Compound, Symmetry, Method, D(E) averaged from about 0.2 eV below to about 0.2 eV above EF [states/eV per atom], Average Fermi velocity [10⁵ m/s]
ZnIrTiY, No. 216, LAK, 0.577, 2.933